Q: What does r2SCAN molecular dynamics give for the recoil ejection of O from the surface of bare m-ZrO2(-111) surface (momentum imparted along the outward normal to the topmost atom, O, held to the surface by 2 O-Zr bonds, 1.33 nm² surface cell at 0 K) (remark: not checked against measurements)?
A: The residual outward Ek of escaped O (est., E_recoil = 10.6 eV) is 0.38 eV and the residual outward Ek of escaped O (est., E_recoil = 13.49 eV) is 3.49 eV.

Q: What does r2SCAN molecular dynamics give for the recoil ejection of O from the surface of rearranged form of α-cristobalite SiO2(101) with NH2 (O bonded to 2 Si atoms of the slab and 2.29 Å lower than the highest atom, initial velocity along the outward normal, 1.63 nm² supercell, T = 0 K) (remark: not checked against measurements)?
A: The residual outward Ek of escaped O (est., E_recoil = 12.33 eV) is 1.04 eV and the residual outward Ek of escaped O (est., E_recoil = 13.57 eV) is 2.66 eV.